Computed values

Al6C3N2 in R-3m
functional: r²SCAN
highest mode slope: 4.9 cm-1/GPa
highest mode Gruneisen parameter: 1.02
bulk modulus: 177 GPa

AlCdSbS in R3m
functional: r²SCAN+rVV10
highest mode slope: 7.5 cm-1/GPa
highest mode Gruneisen parameter: 1.04
least Gruneisen parameter of modes from 50 cm-1: 0.7
bulk modulus: 58 GPa

YbNiSi2 in Cmcm
functional: r²SCAN
highest mode slope: 5.7 cm-1/GPa
highest mode Gruneisen parameter: 1.50
least Gruneisen parameter of modes from 50 cm-1: 0.7
bulk modulus: 114 GPa

RhCr3N in Pm-3m
functional: r²SCAN
remark: In frozen waves, with the same functional and other k-points, the mode nearest to the one at 155 cm⁻¹ lies at 144, so that frequency is doubtful; In frozen waves, with the same functional and other k-points, the mode nearest to the one at 160 cm⁻¹ lies at 171, so that frequency is doubtful; In frozen waves, with the same functional and other k-points, the mode nearest to the one at 649 cm⁻¹ lies at 675, so that frequency is doubtful
highest mode slope: 6.1 cm-1/GPa
highest mode Gruneisen parameter: 1.54
least Gruneisen parameter of modes from 50 cm-1: 0.48
bulk modulus: 163 GPa

RhLaP in I4_1md
functional: r²SCAN
highest mode slope: 4.6 cm-1/GPa
highest mode Gruneisen parameter: 1.81
least Gruneisen parameter of modes from 50 cm-1: 1.0
bulk modulus: 123 GPa

MoLa2O6 in I4_1/acd
functional: r²SCAN
highest mode slope: 2.6 cm-1/GPa
highest mode Gruneisen parameter: 0.30
least Gruneisen parameter of modes from 50 cm-1: -0.72
bulk modulus: 104 GPa

BiAgSr in P6_3/mmc
functional: r²SCAN+rVV10
highest mode slope: 5.1 cm-1/GPa
highest mode Gruneisen parameter: 1.40
least Gruneisen parameter of modes from 50 cm-1: 1.1
bulk modulus: 39 GPa

La6Mg23P in Fm-3m
functional: r²SCAN
highest mode slope: 9.9 cm-1/GPa
highest mode Gruneisen parameter: 1.36
least Gruneisen parameter of modes from 50 cm-1: 0.6
bulk modulus: 41 GPa